Q: What does vdW-DF3-opt1 give for the (110) surface of LiNbOsSn (space group F-43m) (11.1 Å slab)?
A: The work function is 4.10 eV.

Task: estimate the DFT (PBEsol) result for the (110) surface of TiPdCuIn (space group F-43m) (6.7 Å slab).
Answer: work function 4.47 eV

Q: What does DFT (PBEsol) give for the (010) surface of Ti2Se3 (space group P21/m) (8.8 Å slab)?
A: The work function is 4.74 eV.

Task: estimate the DFT (r2SCAN) result for a (110) film of Ni2AgSi (≈8-Å-thick layer with the outermost Ag substituted by Cu, indices in the ordered crystal's lattice basis).
Answer: work function 4.60 eV

Q: What does DFT (r2SCAN) give for the (10-11) surface of Ni3Cu2 (space group R-3m) (6.4 Å film) (remark: doubtful)?
A: The work function is 4.52 eV.

Q: What does DFT (PBEsol) give for the (110) surface of triclinic CuWO4 (6.9 Å slab) (remark: not the ground state)?
A: The work function is 6.34 eV.

Task: estimate the DFT (r2SCAN) result for Fe substituting for Mn in a sheet of MnS2 (14.3% Fe).
Answer: work function 6.00 eV

Q: What does r²SCAN+D3(BJ) give for the (10-10) surface of InBiO2 (space group P63/mmc) (5.8 Å slab) (remark: doubtful)?
A: The work function is 3.82 eV.

Q: What does BEEF-vdW give for a (110) film of Ta2W (approx. thickness: 9 Å, orientation: {611} (parent cubic basis), substitution: Mo for outermost W)?
A: The work function is 3.89 eV.

Task: estimate the DFT (PBEsol) result for the (10-10) surface of Y3PtIn5 (space group P-62m) (6.4 Å slab).
Answer: work function 3.72 eV

Q: What does r²SCAN+SOC give for the (101) surface of PtAu4 (space group I4/m) (10.3 Å slab)?
A: The work function is 5.21 eV.

Task: estimate the optB88-vdW result for the (110) surface of LiZrRhSn (space group F-43m) (9.0 Å slab).
Answer: work function 3.32 eV